Computed values

- BaYCuTe3 [#63], substitutional iron impurity at the copper site: r2SCAN+rVV10 with HSE06 band edges transition level above valence band (+1/0) 0.58 eV, transition level below conduction band (+1/0) 0.58 eV
- CdICl [P21/m]: r2SCAN+rVV10 energy above hull 16 meV/atom, cohesive energy 2.42 eV/atom, density 4.83 g/cm³, formation energy with spin-orbit coupling -1.045 eV/atom
- CsCl-type ZrPd, (110) surface plane, terminated by ZrPd over ZrPd: r2SCAN surface energy 1.46 J/m2
- Ga3Al2P3S3 [#25], gallium-on-aluminum antisite, under the most favorable growth conditions for the defect: r2SCAN with HSE06 band edges formation energy with Fermi level in mid gap -0.10 eV
- Na14Mn2O9 [P-3], (2-1-11) surface, ending in Na over Na and Na3Mn, from the bulk band edges: r2SCAN+U electron affinity 1.14 eV
- pseudowollastonite-type SrSiO3, vacant oxygen site, site (0.22, 0.41, 0.38), multiplicity 8, Wyckoff letter f: r2SCAN with HSE06 band edges (remark: further charges may be stable) emission width at 300 K (electron capture at charge +1) 0.80 eV
- CsNiCl3 [P63/mmc], (11-20) surface, ending in Cl over CsNiCl, from the bulk band edges: r2SCAN+U+rVV10 ionization energy 7.20 eV
- Bi5Cu4S10 [#12], (001) surface plane, terminated by S over Cu: r2SCAN tensile surface stress averaged over directions 0.2 N/m
- h-BN, beryllium–vacancy defect pair (Be_B–Va_B): HSE06 (remark: Be_B–v_B(-4) may not be converged; Be_B–v_B can rearrange into a lower defect; v_B(-3) may not be converged; v_B can rearrange into a lower defect) binding energy (positive if they attract) (Be_B(-1) + v_B(-3) → Be_B–v_B(-4)) -1.49 eV
- titanite-type CaGe2O5 [#15], calcium-on-germanium antisite, 4a site at (0, 0, 0): r2SCAN with HSE06 band edges unpaired electrons (charge -1) 1, unpaired electrons (charge -2) 0.00
- ε-InSe, neutral vacant selenium site, Wyckoff position 2g (0, 0, 0.34), Se-rich limit: r2SCAN+rVV10 defect formation energy 2.64 eV
- La6IrO12 [#148], (0001) surface plane, terminated by 3 O over 3 O and 3 La: r2SCAN moment within spheres of topmost atoms (Ir) 1.13 μB
- KCr5S8 [#12], (010) surface plane, terminated by KCr5S8 over KCr5S8, from the bulk band edges: r2SCAN electron affinity 4.30 eV
- MgZrO3 [#161], (11-20) surface plane, terminated by half a layer of O over O, half a layer of O and Mg2Zr2, from the bulk band edges: r2SCAN electron affinity 2.11 eV
- BaTiO3 [C2221], Ba vacancy, site 8c at 0.01 0.33 0.1: r2SCAN with HSE06 band edges unpaired electrons (charge +3) 1, unpaired electrons (charge +2) 0.00, unpaired electrons (charge -2) 0.00
- BaLaMgRuO6 [#82], (100) surface plane, terminated by 2 O over BaLaMgRuO2: r2SCAN surface energy 1.25 J/m2